First-principles data

AgS2TaO7 in Cmcm, orthorhombic was studied in SCAN+rVV10, where its calculated VBM–CBM gap equals 2.51 eV.

Within HSE06@PBE, Pb2ZrSnO6 in Pm, monoclinic (+1.5% biaxial strain in the (001) plane) (remark: doubtful: the k-points may have missed a band edge, or a crossing of bands) is found to have a calculated VBM–CBM gap of 3.63 eV.

V2Mn3CoSi2 in R3m, rhombohedral was studied in HSE12s (remark: doubtful), where its calculated VBM–CBM gap equals 1.04 eV.

Within HSE12s, Sr2LaFe3O9 in P-3m1, trigonal is found to have a calculated VBM–CBM gap of 0.00 eV.

Within r2SCAN+D3(BJ), TaCoTe2 in P2_1/c, monoclinic (at 3 GPa) is found to have a calculated VBM–CBM gap of 0.00 eV.

Within r2SCAN+rVV10, ZrGeO4 in R-3m (on the lattice of ZrTiO4) is found to have a calculated VBM–CBM gap of 2.00 eV.

Ni5GaSe2 in I4/mmm, tetragonal was studied in DFT-HSE06, where its calculated VBM–CBM gap equals 0.00 eV.

C5H13O3P in P2_1/c, monoclinic (at 2 GPa) was studied in PBEsol+D3(BJ), where its calculated VBM–CBM gap equals 5.40 eV.

Within DFT-r2SCAN, TiZrAl4 in F-43m is found to have a calculated VBM–CBM gap of 0.00 eV.

WSnS4 in Cm, monoclinic was studied in HSEsol, where its calculated VBM–CBM gap equals 0.00 eV.

RuPtP in F-43m, cubic was studied in MGGAC, where its calculated VBM–CBM gap equals 0.00 eV.

Y4Al5Zn in Amm2, orthorhombic (+1% uniaxial strain along [100]) was studied in r2SCAN+SOC, where its calculated VBM–CBM gap equals 0.00 eV.